Compound; Symmetry; Case; Theory; Remark; Result
orthorhombic ordered Hg0.8Zn0.2Se0.8Te0.2; Imm2; (100) surface plane, 8.6 Å film; r2SCAN; -; "average nearest-neighbor distance ⟨dNN⟩ 2.570 angstrom; height difference between the highest and lowest nuclei in the film 7.372 angstrom; separation of the closest pair of atoms 2.403 angstrom"
orthorhombic BiF3; Cmcm; (100) surface plane, 9.5 Å film; PBEsol; -; EA 2.5 eV
F2I2O6Sn; -; point defect Cl_O (site 1 of 3) in a sheet, 1 in 18; WC; doubtful; EA 5.5 eV
trigonal AgF6SnTl; P312; -; HSE06; -; "computed largest energy gap near the Fermi level 4.543 eV; computed energy gap between occupied and unoccupied states 4.543 eV"
trigonal Cd2S3Se3Zn4; P3m1; -; DD-PBE0; -; "computed largest energy gap near the Fermi level 1.808 eV; computed energy gap between occupied and unoccupied states 1.808 eV"
TaRh2Zn; I4/mmm; -; PBEsol; -; atomic volume 14 Å³ per atom
NbSnPt2S8; C2/m; neutral S vacancy (site 3 of 4), 24-atom cell; r2SCAN; -; N(E) within ~0.4 eV of EF 0.308 states/eV per atom
hexagonal AlPtZn2; P6_3/mmc; neutral point defect V_Al, 32-atom cell; r2SCAN; -; "mean radial shift ⟨Δr⟩ of the defect's first neighbours (negative if inward) 0.023 angstrom; maximum displacement of a host atom from its unrelaxed position 0.167 angstrom"
LiN3; R-3m; (11-20) surface, 4.9 Å film; WC; doubtful: it includes the strain energy of another functional's geometry; surface energy σ 0.3 J/m^2
rhombohedral In4Rh3; R-3m; -; r2SCAN+SOC; doubtful: it includes the strain energy of another functional's geometry; ΔEf -0.5 eV per atom
orthorhombic MoNiPtV; Pmmm; point defect Nb_V, 1 in 8; mBEEF; -; N(E) within ~0.4 eV of EF 0.817 states/eV per atom
orthorhombic ordered Mn2Ga0.5Al0.5; Cmmm; -; PBEsol; -; "N(E) within ~0.2 eV of EF 0.948 states/eV per atom; Hill-averaged shear modulus GH 124.5 GPa; Young's modulus E in the Hill approximation 316.3 GPa; Poisson's ratio from the Hill-averaged bulk and shear moduli 0.270; longitudinal acoustic velocity (polycrystalline average) 7.124 km s⁻¹; polycrystalline shear wave velocity 3.997 km s⁻¹"
ThRuSi3; I4mm; (100) surface, 6.3 Å film; HSE06; -; N(E) within ~0.2 eV of EF 0.264 states/eV per atom
fluorite-type PtSn2; Fm-3m; (110) surface, 6.8 Å film; HSE06; -; work function φ 4.5 eV
tetragonal Mg2Rh2Sr; I4/mmm; point defect Al_Mg, 1 in 10; PBEsol; -; ΔE_sub -1.3 eV
orthorhombic Fe5Ir; Cmmm; (100) surface plane, 8.1 Å film; PBEsol; -; magnetic moment per atom 2.3 μ_B/atom
A15 V3Sn; Pm-3n; -; PBEsol+DMFT; -; "largest long-lived d-shell local moment in the paramagnetic state 0.393 Bohr magnetons; max. d-shell μ_inst 1.961 Bohr magnetons"
rhombohedral Mg2Pb3S3Se2; R-3m; -; EV93; -; mh* (harmonic average over directions) 0.294 m₀
trigonal CaO2Zn; P3_121; point defect Ag_Zn, 1 in 9; r2SCAN; -; "a 5.500 angstrom; c 6.428 angstrom; doped-site bond distance d_avg, averaged over the 4 nearest neighbours 2.197 angstrom; volume change per atom 0.529 %"
tetragonal GeMn2NV; I4/mcm; -; PET-OMat-S (machine-learned potential); -; "Hill-averaged shear modulus GH 72.87 GPa; Young's modulus E in the Hill approximation 184.7 GPa; C11 277.5 GPa; C12 72.83 GPa; C13 57.19 GPa; C33 261.2 GPa"
ZrNbMn2; P4/mmm; -; MACE-MPA-0 (machine-learned potential); without LO-TO splitting; highest-frequency Γ mode without LO–TO splitting 220 cm⁻¹
cubic Ba2InO6Os; Fm-3m; neutral point defect Ba_In, 40-atom cell, from the pure elements; HSE06; "not the ground state; doubtful: it includes the strain energy of another functional's geometry"; formation energy 1.5 eV
orthorhombic AsBi6O6S11Sb6; Cmm2; -; r2SCAN+D4; -; computed energy gap between occupied and unoccupied states 0.000 eV
orthorhombic Ge3HfPt4Sr2; C222; -; PBEsol; -; N(E) within ~0.4 eV of EF 0.585 states/eV per atom